a C dangling bond (backed by three C, a C on a Si site of the top layer) with added F near the interface of SiO2 on the polar faces of 4H-SiC (model 4) (interface 1 (SiO2 on the silicon face, (0001), of 4H-SiC), 1.1 Å into the 4H-SiC) was studied in HSE06 hybrid DFT (remark: one site in one model; the site was built around H, so may be tight; a lower structure may be missing; not checked against measurements), where its binding energy (positive if bound) relative to interstitial F 7.2 Å into the 4H-SiC (Fermi level at the VBM of 4H-SiC) equals 2.81 eV, its binding energy (positive if bound) relative to interstitial F 7.2 Å into the 4H-SiC (Fermi level at mid-gap of 4H-SiC) equals 4.80 eV and its binding energy (positive if bound) relative to interstitial F 7.2 Å into the 4H-SiC (Fermi level at the CBM of 4H-SiC) equals 3.23 eV.